According to GGA-PBEsol, a foreign Mn atom on the (100) crystal face of copper [Fm-3m] ((9 -1 1) vicinal slab, no reconstruction, steps ∥ [011], terraces 11.4 Å across, 1 Mn/7.6 Å of step, Mn-for-Cu substitution in the surface layer at mid-terrace) (remark: converged only to about 0.04 eV) has a change in the work function from the clean surface's of -0.04 eV.